Simulation summary

| formula | symmetry | case | theory | remark | result |
|---|---|---|---|---|---|
| diamond (carbon) | - | (Ge_C + C_i) complex, charge +1, spin 1/2, about C1 symmetry, nucleus: Ge with 4 C at 1.78 to 1.82 Å, part of the defect, 2.38 Å from the atom with the most spin | PBEsol on HSE06 geometries | - | e²qQ/h of ⁷³Ge -30.1 MHz; Voronoi spin population of the atom 0.012 electrons |
| the reaction SiF* + H* → HF* + Si* on Co/Si-terminated CoSi2(110) | - | - | r2SCAN+rVV10//rev-vdW-DF2 | not checked against measurements | ΔE_rxn (species adsorbed separately) 2.13 eV |
| adsorbate-free Mo(110) | - | band of the antisymmetric C-H stretch of CH3 bonded to Pt (2 modes per cell) at the reacting site after the step Pt(MeCp)Me3 → Pt(MeCp)Me2* + Me*, simulation cell of 1.1 nm² | rev-vdW-DF2 | not checked against measurements; other bonds also changed, which the equation doesn't show; the product may have lower forms | IIR per cell (E ⊥ surface) 1.6 km/mol |
| zinc(II) oxide (ZnO) | - | (Cu_Zn + N_O) complex, charge +3, spin 1/2, about Cs symmetry, nucleus: O with 4 Zn at 1.89 to 1.99 Å, 4.05 Å from the atom with the most spin | hybrid DFT (HSE06) | may be spin-contaminated | ¹⁷O isotropic hyperfine coupling constant -1.83 MHz; axial component of the ¹⁷O hyperfine tensor, (A∥ − A_iso)/2 -0.87 MHz; ¹⁷O quadrupole coupling constant -1.12 MHz; η 0.02; Voronoi spin population of the atom 0.004 electrons; p-orbital spin population in the atom's PAW sphere 0.003 electrons |
| hafnium orthosilicate (HfSiO4) | I41/amd, #141 | (F_O + Si_Hf) complex, charge +2, spin 1/2, about C1 symmetry, nucleus: Hf with 8 O at 2.05 to 2.56 Å, 2.15 Å from the atom with the most spin | DD-PBE0 on HSE06 geometries | - | Voronoi spin population of the atom -0.011 electrons |
| amorphous In-Zn-O with In:Zn = 1:3 | - | O atom (of a hydroxyl; neighbours Zn at 1.94 Å (which has 4 O), In at 2.06 Å (6 O); H at 0.999 Å; 1.0 Å from the defect) at interstitial H (charge +1; as a hydroxyl; nearest metals Zn at 2.3 Å, Zn at 2.5 Å, In at 2.6 Å, In at 2.9 Å and Zn at 2.9 Å) | r2SCAN with half a core hole | such values missed their lab check; a learned potential made the glass; includes a lasting rearrangement of the glass | chemical shift of the O K absorption edge onset vs. the same atom with the defect absent 2.00 eV; O K-edge XAS centroid shift vs. the same atom in the defect-free structure 1.53 eV |
| the reaction Ni(CH2CHCH2)(Cp)* → Ni(CH2CHCH)(Cp)* + H* on Al/Ni-terminated NiAl(110) precovered with 12.8 Al per nm² | - | 0.94 nm² cell | r2SCAN+rVV10//rev-vdW-DF2 | the same calculation in rev-vdW-DF2 missed its lab check on clean surfaces' barriers; the surface itself rearranges | activation energy from the adsorbed reactant 0.95 eV; Ea,app (from the gas-phase reactant) -1.00 eV |
| one Mn adatom on strained Cu(100) (εxx = εyy = +1.5%) | - | - | transition-state theory on r2SCAN+rVV10 | not checked against measurements; the prefactor is assumed, and may be tenfold off | exchange rate per path with a surface atom at 25 °C 0.039 s⁻¹; exchange rate per path with a surface atom at 100 °C 25 s⁻¹; exchange rate per path with a surface atom at 250 °C 39000 s⁻¹; exchange rate per path with a surface atom at 400 °C 2.3e+06 s⁻¹ |
| Sc/H co-substituted tetragonal ZrO2 of space group P42/nmc, with Sc on 3.12% of cation sites and H on 1.56% of anion sites | - | zero pressure, one Zr31ScO63H SQS | r2SCAN+rVV10 | - | mean qB(Sc) 2.11 e; mean qB(Zr) 2.69 e; mean qB(O) -1.35 e; mean qB(H) -0.64 e |
| near-interface H_i at the GaN(0001)/Al2SiO5 interface | - | 0.3 Å into the GaN from interface 2, the N face, (000-1), of GaN against Al2SiO5, bonded to 1 N at charge +1, bonded to 1 Si at charge -1, Fermi level at the VBM of GaN, against H2 molecules | hybrid DFT (HSE06) | one site in one model; not checked against measurements | ΔEf, charge state +1 -2.05 eV; ΔEf, charge state -1 4.13 eV |
| gallium(III) nitride (GaN) | - | Mo_i defect, charge +3, spin 3/2, about Cs symmetry, nucleus: Ga with 4 N at 1.93 to 2.00 Å, 3.68 Å from the atom with the most spin, mean of 2 alike | hybrid DFT (HSE06) | the isotropic part lacks core polarization | gallium-69 hyperfine parameter along the principal axis of weakest coupling 14.2 MHz; ⁶⁹Ga A-tensor eigenvalue of intermediate magnitude 14.2 MHz; largest-magnitude principal value of the ⁶⁹Ga hyperfine tensor 18.4 MHz |
| V_O with added N near the a-SiO2/a-InGaZnO4 interface (model 2) | - | 0.5 Å into the a-InGaZnO4 from interface 1 | TASK | one site in one model; one charge is only metastable; the glass itself may hold the carrier; includes a wider rearrangement of the stack; an unsure charge correction; the same calculation in HSE06 missed its lab check | (+4/+3) charge transition level above the a-InGaZnO4 VBM 2.99 eV |
| alpha-aluminum oxide | R-3c, #167 | (F_O + Ge_Al) complex, charge +1, spin 1/2, about C1 symmetry, nucleus: Al with 6 O at 1.86 to 1.97 Å, 3.55 Å from the atom with the most spin | hybrid DFT (HSE06) | this charge is never the stable one; the isotropic part lacks core polarization | isotropic ²⁷Al HFCC 7.79 MHz; axial part b of the aluminum-27 hyperfine interaction (A∥ = A_iso + 2b) 0.90 MHz |
| SiF3-C2H5 cluster (modelling a low-k film, as deposited or after a plasma) undergoing Si-C bond cleavage by HF in water | - | associative attack at 1 molar etchant, with 3 more water molecules included explicitly | DLPNO-CCSD(T)/CBS//B3LYP-D4 plus ωB97M-V/SMD solvation | this method missed its lab check | free energy of the pre-reaction complex with respect to the isolated reactants at 25 °C 33.3 kJ/mol; first transition-state free energy with respect to infinitely separated reactants (silicon–fluorine bond formation and hydrogen transfer, 25 °C) 47.2 kJ/mol; Gibbs free energy change for forming the intermediate adduct from the separated reactants at 25 °C 33.1 kJ/mol; Gibbs energy of the second transition state relative to the separated reactants (Si-O forms, Si-C breaks and 2 H transfers, 25 °C) 145.7 kJ/mol; ΔGPC relative to isolated reactants (T = 25 °C) -69.2 kJ/mol |
| zb-GaN:Ca,Ge with Ca on 4.17% and Ge on 4.17% of cation sites | - | zero pressure, one Ga44Ca2Ge2N48 SQS | DFT-LDA | not checked against measurements | energy above the wurtzite phase 24.9 meV per formula unit |
| Y-substituted polar orthorhombic HfO2 with Y on 12.5% of cation sites and 3.12% of the O sites vacant to compensate it | - | εxx = εyy = -2% referred to the polar phase's (001) plane, this phase's own lowest-energy orientation, one SQS realization, Hf28Y4O62 | r2SCAN+rVV10 | - | mean qB(Y) 2.25 e; mean qB(Hf) 2.72 e; mean qB(O) -1.37 e |
| amorphous 1:3:6 indium-gallium-zinc oxide | - | O atom (bonded to 2 Ga and 1 Zn; 2.94 Å from the defect) at an O vacancy (charge 0; the missing O was bonded to 2 Ga and 2 Zn; nearest metals Ga at 1.5 Å, Zn at 1.6 Å, Zn at 2.3 Å, Ga at 2.7 Å and Ga at 3.5 Å) | HSE06 on r2SCAN geometries | such values missed their lab check; a learned potential made the glass | oxygen-17 quadrupolar coupling C_Q 5.93 MHz |
| the aqueous oxidation of the Si-Si bond of SiH(OSiH3)(SiH3)-SiH3 (a cluster model of silicon's native oxide) by ClO⁻ | - | 3 further explicit waters, etchant at 1 mol/L, one-step oxidation | PBE0-D3(BJ)/SMD//B3LYP-D4 | this method missed its lab check | free energy of the pre-reaction complex with respect to the isolated reactants at 25 °C 34.7 kJ/mol; Gibbs energy of the transition state relative to the separated reactants (2 Si-O bonds form, Si-Si breaks and O-Cl breaks, 25 °C) 49.1 kJ/mol; ΔGPC relative to isolated reactants (T = 25 °C) -443.6 kJ/mol |
| monolayer GaSe on a polar monolayer of α-In2Se3-type In2Te3 | - | 2×2 on √3×√3 cells, rotated by 30°, the polar layer strained to fit, the polar layer's dipole towards GaSe, which lies on its fourfold side | optB86b-vdW | not checked against measurements | calculated VBM–CBM gap 0.51 eV |
| monoclinic hafnia | - | (Ba_Hf + F_O) complex, lowest formation energy configuration for each q | DFT (r2SCAN) | not checked against measurements | algebraically smallest eigenvalue of Pij, the elastic dipole tensor, in the -1 charge state with EF at the valence-band edge (positive if the crystal expands) 14.8 eV; elastic dipole P_mid (intermediate eigenvalue, positive for outward expansion of the crystal), charge -1, EF = VBM 24.2 eV; largest elastic dipole eigenvalue at charge -1, Fermi energy at the valence-band maximum (positive if the lattice expands) 35.2 eV |
| HI* dissociation into H* and I* on O-covered Ru(0001) (11.8 O atoms nm⁻²) | - | A = 1.02 nm² | harmonic transition-state theory on r2SCAN+rVV10//rev-vdW-DF2 | the same calculation in rev-vdW-DF2 missed its lab check on clean surfaces' barriers; any barrier to entering the layer is left out; the saddle is mainly another motion than the bond's breaking | log10 of the reactive sticking probability at 300 °C, assuming no blocking by the layer 0.0 |
| Ta4N5 | I4/m | Cd on Ta's site | optB86b-vdW on r2SCAN geometries | not checked against measurements | Cd impurity formation energy, referenced to bulk Cd and bulk Ta 4.97 eV |
| decomposition of surface-bound CH3CH2CHC to surface-bound CH3CHCHC and hydrogen adatom on Rh(100) | - | - | harmonic transition-state theory on rev-vdW-DF2 | this method missed its lab check on barriers | log10 of the rate constant of the forward reaction in s⁻¹ at 200 °C 9.0; log10 of the rate constant of the forward reaction in s⁻¹ at 300 °C 9.6; log10 of the rate constant of the forward reaction in s⁻¹ at 400 °C 10.1; log10 of the reverse rate constant in s⁻¹ at 300 °C, per site at unit coverages 7.1 |
| the transition state of the gas-phase abstraction Cu(hfac)(vtms) + H → Cu(Si(CH2)(CH3)2(CHCH2))(hfac) + H2 | - | doublet path; hfac: hexafluoroacetylacetonate, vtms: vinyltrimethylsilane, SiC5H12 | ωB97X-D3(BJ) | - | absolute value of the imaginary frequency 1443 cm⁻¹; Hirshfeld partial charge summed over the first reactant's atoms 0.02 e; Nα − Nβ on the first reactant fragment 0.59 |
| molybdenum mononitride (MoN) | Pnma, #62 | O at a vacancy trap on the N sublattice, O adjacent to 6 Mo and 3 N | PBEsol on rescaled r2SCAN geometries | not checked against measurements; the lowest interstitial has a host atom off its site, which may take a high barrier to reach; in the undisturbed crystal it would dissolve less, bind to vacancies much more strongly and perhaps move faster | interstitial O–vacancy binding energy without zero-point correction (positive = attractive) 4.17 eV; zero-point-corrected vacancy binding energy E_bind of interstitial O (ZPE from r2SCAN, positive when binding is favorable) 4.16 eV |
| amorphous In-Ga-Zn oxide (In:Ga:Zn = 3:2:1) | - | O atom (bonded to 3 In and 1 Ga; 3.45 Å from the defect) at an O vacancy (charge +2; the missing O was bonded to 1 In, 2 Ga and 1 Zn; nearest metals Zn at 2.4 Å, Ga at 2.5 Å, In at 2.8 Å, Ga at 2.9 Å and Ga at 3.5 Å) | HSE06 on r2SCAN geometries | such values missed their lab check; a learned potential made the glass | oxygen-17 quadrupolar coupling C_Q -3.93 MHz |
| oxygen vacancy point defect in non-crystalline SnO2 | - | averaged over sites | HSE06 (relaxed in HSE06) | a learned potential made the glass; probably too shallow; leaves out levels buried in the valence band, so may be too shallow; some of its traps are shallow in r2SCAN, and may ionise in a larger cell | occupied defect Kohn–Sham eigenvalue relative to the CBM, charge 0 -1.11 eV |
| reaction TiCpCl3* + SiH3* → TiCpCl2* + SiH3Cl* on Si/Ti-terminated C54-TiSi2(131) (axes a < b < c) | - | - | rev-vdW-DF2 | a much lower path may exist | breaking Ti-Cl bond distance at the TS 3.31 angstrom; Cl-Si separation at the saddle point for the nascent bond 2.20 angstrom; transition-state imaginary-mode wavenumber with immobile slab atoms, sign dropped 45 cm⁻¹; q_Bader(ads) at the TS -0.50 e; ZPVE correction to the forward barrier height 0.04 eV |
| melt-quenched amorphous InGaZnO4 (quench rate 3 K/ps) | - | H atom (neighbours In at 1.78 Å (which has 5 O), Zn at 1.86 Å (4 O); nearest O at 2.67 and 2.82 Å) at an O vacancy holding one H (charge -1; as H on metal; the missing O was bonded to 1 In, 1 Ga and 1 Zn; nearest metals Zn at 1.7 Å, In at 2.0 Å, Ga at 2.6 Å, Ga at 3.4 Å and Ga at 3.6 Å) | HSE06 on r2SCAN geometries | such values missed their lab check, which had only other elements; a learned potential made the glass; metals trap two of the electrons, and in HSE06 such forms are almost never as stable as charge +1 | ²H quadrupolar coupling constant (C_Q) 0.064 MHz; quadrupole asymmetry parameter η 0.20 |
| O2 adsorbed on Al/Cu-terminated θ-CuAl2 (101) slab | - | - | rev-vdW-DF2 | some starts fell apart, so it may be short-lived | ΔZPE of adsorption 0.04 eV; Bader charge on the adsorbate (net) -1.67 e; ΔΦ (after minus before adsorption) at one adsorbate per 1.41 nm² 0.30 eV; highest harmonic wavenumber of the adsorbate 604 cm⁻¹ |
| monoclinic zirconium dioxide | - | (N_O + Nb_Zr) complex, charge 0, on the O site with 4 Zr at 2.15 to 2.27 Å, atom: O with 1 Nb at 1.97 Å and 2 Zr at 2.14 to 2.21 Å, 2.0 Å from the defect | PBEsol ΔSCF on r2SCAN geometries | such values missed their lab check | oxygen 1s core-electron binding energy minus its value at the same site in the defect-free lattice 0.19 eV; O 1s XPS chemical shift vs. the mean of all oxygen sites in the defect-free crystal -0.04 eV |
| Si3Ge:Te (P-4m2, [Te] = 3.8×10²⁰ cm⁻³, 1.04% of Si sites) | - | chemically ordered alloy, supercell of neutral dopants, mm2 dopant site with 2 Si and 2 Ge nearest neighbors, lattice constants from undoped r2SCAN, SOC not included | TASK on r2SCAN geometries | not checked against measurements; another form is close in energy, and other methods may prefer it; the sampled k-points may miss some valleys | EF − EC (undoped host with the same number of electrons in jellium) 0.463 eV |